Calculated properties

crystal	functional	remark	m_spin(Tb) [Bohr magnetons]	measured
hcp Tb	r2SCAN+rVV10	4f moments left out	0.21	ordered moment 9.5 μB (hcp, for Tb, neutron diffraction)